crystal & space group & system & functional & gap in the paramagnetic DMFT spectral function [eV] & long-lived local magnetic moment (DMFT) [μB] & instantaneous local moment (DFT+DMFT) [μB] \\
\hline
CrSn$_{8}$Ti$_{3}$ & C2 & double counting: fixed, bands: r2scan, kelvin: 600 & r2SCAN+DMFT at 600 K with a fixed double counting, paramagnetic & 0.0 & 1.40 & 2.44 \\